Calculated properties

We ran HSE on linzhiite (FeSi2) and found that its DOS within ~0.4 eV of EF is 0.274 states/eV per atom. We ran r²SCAN on Mo(Zr) (8-fold site) in NSi3Zr5 (P6_3/mcm) (1-in-20 replacement) and found that its cell length a is 7.893 Å, its c is 5.571 Å, its average distance from the impurity site to the 8 nearest atoms is 2.686 Å and its ΔV/V (per-atom volumes) is -1.450 %. We ran HSE on the (11-20) facet of MAX-phase CGeV2 (film thickness 5.9 Å) and found that its DOS within ~0.2 eV of EF is 0.434 states/eV per atom. When Ga(Mg) in BaFeH8Mg2 (P-3m1) (1-in-6 replacement) is calculated with PBE0, the calculated E_LUMO − E_HOMO is 0.000 eV. We ran r²SCAN+rVV10 on a nanosheet of Mo3Se8Ta (Pm) (1-layer slab) and found that its cleavage energy is 0.4 J m⁻². When Mg6Sn5Bi (Immm) is calculated with HSE (remark: doubtful: it includes the strain energy of another functional's geometry), the E_form is -0.1 eV per atom. We ran r²SCAN+D4+SOC on the (100) facet of InLaMgZn2 (I-4m2) (film thickness 6.6 Å) and found that its vacuum work function is 3.7 eV. When CHf5N4 (I4/mmm) is calculated with HISS (remark: doubtful), the DOS within ~0.4 eV of EF is 0.207 states/eV per atom.